formula, case, theory, remark, result
a Si vacancy near the interface of SiO2 on relaxed Si0.75Ge0.25(001), "1.2 Å into the Si0.75Ge0.25 from interface 1, at a site bonded to 1 Ge + 1 O + 2 Si", HISS, one site in one model; one charge is only metastable; includes a wider rearrangement of the stack; the carrier is trapped on other atoms nearby; its rebonding leaves an atom further out short of a bond; the same calculation in HSE06 missed its lab check, thermodynamic charge transition level ε(+2/+1) referenced to the Si0.75Ge0.25 valence band maximum -1.38 eV
Si vacancy with added 2 H near the interface of pseudomorphic Si0.75Ge0.25 on Si(001), 3.4 Å into the Si0.75Ge0.25 from interface 1, HSE06, one site in one model; one charge is only metastable; this method missed its lab check, thermodynamic charge transition level ε(-1/-2) referenced to the Si0.75Ge0.25 valence band maximum 1.10 eV
a Si vacancy near the interface of HfO2/SiO2 on Si0.75Ge0.25(001) strained to Si, "3.1 Å into the Si0.75Ge0.25 from interface 4, the lower (001) face of Si0.75Ge0.25 against SiO2, at a site bonded to 2 Ge + 2 Si", r2SCAN, one site in one model; not converged with the cell's size; the same calculation in HSE06 missed its lab check, thermodynamic charge transition level ε(-1/-2) referenced to the Si0.75Ge0.25 valence band maximum 0.47 eV